{"formula": "GaMoNbSc", "sg": "P4mm", "case": "-0.5% biaxial strain in the (110) plane", "xc": "PBEsol", "remark": "without LO-TO splitting", "highest optical phonon frequency at Γ [1/cm]": 273}